When a neutral Ni-on-Se antisite in a sheet of Ni5SiSe2 (32-atom cell) is calculated with DFT-HSE06 (remark: doubtful), the work function is 4.49 eV.